| crystal | symmetry | system | theory | remark | result |
|---|---|---|---|---|---|
| intermetallic RuTi | Pm-3m | interstitial F (F_{i}) diffusion, under 1 bar each of HF and H2, as if the solution stayed dilute and no compound formed | RPBE + harmonic transition-state theory on rescaled r²SCAN geometries and vibrations | not checked against measurements | log₁₀ of the permeability Φ (atoms m⁻¹ s⁻¹) at 100 °C -40.1; log₁₀ of the permeability Φ (atoms m⁻¹ s⁻¹) at 400 °C -14.4; log₁₀ of the permeability Φ (atoms m⁻¹ s⁻¹) at 800 °C -2.5 |
| tantalum (Ta) | P4_2/mnm | interstitial S (S_{i}) diffusion, in the fastest direction, along [001], under 1 bar of S2, as if the solution stayed dilute and no compound formed | RPBE + harmonic transition-state theory on rescaled r²SCAN geometries and vibrations | not checked against measurements; beyond the dilute limit, so only a formal value | log₁₀ of the permeability Φ (atoms m⁻¹ s⁻¹) at 100 °C 13.4; log₁₀ of the permeability Φ (atoms m⁻¹ s⁻¹) at 400 °C 14.9 |